Simulation summary

rev-vdW-DF2 predicts that substitutional In on the Rh site 0.5 Å below the Si-terminated (011) surface of MnP-type RhSi (axes b < a < c, In relaxes off the site) has a z(In) − z(top atoms of clean surface) of 1.01 Å, a deviation of the indium atom from the regular lattice position of 1.64 Å, a nearest-neighbor In–Rh distance of 2.82 Å, a nearest-neighbor In–Si distance of 2.83 Å, a Bader charge on In of 0.41 e and a maximum host-atom displacement of 0.16 Å. rev-vdW-DF2 gives In-substituted C54-TiSi<sub>2</sub>(111) (Si-terminated, one Si → In, site depth 4.4 Å) (axes a < b < c) (remark: the clean surface is partly reconstructed) a z(In) − z(top atoms of clean surface) of -4.31 Å, a deviation of the indium atom from the regular lattice position of 0.08 Å, a nearest-neighbor In–Si distance of 2.59 Å, a nearest-neighbor In–Ti distance of 2.66 Å, a Bader charge on In of -0.16 e and a maximum host-atom displacement of 0.20 Å. rev-vdW-DF2 predicts that the Si-terminated IrSi(011) slab with In substituted at one Si site 1.5 Å below the surface (axes b < a < c) (remark: metastable, as the impurity lies lower away from the site) has a z(In) − z(top atoms of clean surface) of -1.62 Å, a deviation of the indium atom from the regular lattice position of 0.32 Å, a nearest-neighbor In–Ir distance of 2.62 Å, a nearest-neighbor In–Si distance of 2.75 Å, a Bader charge on In of 0.69 e and a maximum host-atom displacement of 0.44 Å. rev-vdW-DF2 predicts that In in place of one Ir atom 0.7 Å below the stepped Ir(211) surface (In relaxes off the site) has a z(In) − z(top atoms of clean surface) of 0.03 Å, a deviation of the indium atom from the regular lattice position of 0.80 Å, a nearest-neighbor In–Ir distance of 2.78 Å, a Bader charge on In of 0.72 e and a maximum host-atom displacement of 0.07 Å.